- MnTaTe$_4$ (P$\bar{3}$m1): r2SCAN+rVV10 site-resolved magnetic moment (Mn) 3.56 Bohr magnetons, site-resolved magnetic moment (Ta) 0.09 Bohr magnetons
- Ca$_2$Ge$_3$Ir$_4$Ni (P$\bar{4}$m2): r2SCAN meta-GGA site-resolved magnetic moment (Ni) 0.27 Bohr magnetons
- AuNiSr$_3$ (C2/m): r2SCAN meta-GGA site-resolved magnetic moment (Ni) 0.22 Bohr magnetons
- C$_{22}$H$_{30}$CoN$_{12}$O$_8$ (P$\bar{1}$): r2SCAN+rVV10 site-resolved magnetic moment (Co) 2.61 Bohr magnetons
- Ca$_2$Na$_3$O$_6$Pd (C2/m): r2SCAN meta-GGA site-resolved magnetic moment (Pd) 0.30 Bohr magnetons
- VCo3Ni4 (I4/mmm): r2SCAN meta-GGA site-resolved magnetic moment (V) -0.62 Bohr magnetons, site-resolved magnetic moment (Ni) 0.56 Bohr magnetons
- Br$_5$KPu (C2/c): r2SCAN+U site-resolved magnetic moment (Pu) 4.02 Bohr magnetons
- F$_{12}$OsTl$_6$ (P$\bar{1}$): r2SCAN meta-GGA site-resolved magnetic moment (Os) 0.99 Bohr magnetons
- Ag2PbCuBr6 (P1): r2SCAN+rVV10 site-resolved magnetic moment (Cu) 0.42 Bohr magnetons
- C7H14CuN4S2 (P21): r2SCAN+rVV10 site-resolved magnetic moment (Cu) 0.62 Bohr magnetons
- La$_5$Pb$_3$ (P6$_3$/mcm): r2SCAN meta-GGA site-resolved magnetic moment (Pb) -0.06 Bohr magnetons
- AlCr$_3$Se$_8$V (R3m): r2SCAN meta-GGA site-resolved magnetic moment (Cr) 2.86 Bohr magnetons, site-resolved magnetic moment (V) 1.60 Bohr magnetons
- rhombohedral perovskite LaNiO$_3$: r2SCAN+U site-resolved magnetic moment (O) -0.08 Bohr magnetons
- Hf$_2$MnV$_3$ (R$\bar{3}$m): r2SCAN meta-GGA site-resolved magnetic moment (Hf) 0.09 Bohr magnetons, site-resolved magnetic moment (V) 1.00 Bohr magnetons, site-resolved magnetic moment (Mn) -2.51 Bohr magnetons
- Na2CaPuBr8 (P2/m): r2SCAN+U site-resolved magnetic moment (Pu) 4.05 Bohr magnetons
- Fe4Rh4Pd5 (I4/m): r2SCAN meta-GGA site-resolved magnetic moment (Fe) 3.42 Bohr magnetons, site-resolved magnetic moment (Rh) 0.95 Bohr magnetons